Computed values

Compound	Symmetry	System	Theory	Remark	Result	lab value
Y2PtGa8	P4/mmm, tetragonal	-	DFT-r2SCAN	-	lattice constant a 4.318 Å; lattice constant c 11.02 Å	-
RbCrSe2	P-3m1, trigonal	-	SevenNet-0 (machine-learned potential)	-	formation energy -0.81 eV per atom	-
YAu8Al2(110) surface	C2/m, monoclinic	8.1 Å film	DFT-PBEsol	-	surface energy 1.08 J/m²	-
HfAg(001) surface	P4/nmm, tetragonal	13.1 Å film	r²SCAN+SOC	-	work function 4.32 eV	-
Nb6VPt(100) surface	I4/mmm, tetragonal	9.1 Å film	DFT-PBEsol	-	work function 4.48 eV	-
Y4Ag4TeSe7	P3m1	-	DFT-HSE06	-	formation energy -1.38 eV per atom	-
CdHg3ZnTe5	Imm2	(100) surface, 9.1 Å film	DFT-HSE06	-	theoretical smallest direct gap 1.450 eV	-
VRh2	-	thin (100)-oriented layer, about 10 Å thick	DFT-PBEsol	-	density of states within about 0.2 eV of the Fermi level 1.061 states/eV per atom	-
Ta2NbRu2Cu	-	(110) film, about 8 Å thick, with Ir for the outermost Ru	vdW-DF3-opt2	-	theoretical band gap 0.00 eV	-
pyrite PtP2	-	neutral vacant Pt site (VPt), 24-atom cell, P-rich	DFT (LDA)	doubtful: it includes the strain energy of another functional's geometry	formation energy 4.15 eV	-
ZnTe	R-3m, rhombohedral	-	rSCAN	-	theoretical band gap 1.10 eV	ZnTe (sphalerite, F-43m): band gap 2.2 eV
Sr2GdO4(100) surface	Pbam, orthorhombic	9.2 Å film	DFT-HSE06	-	net magnetic moment 0.86 μB per atom	-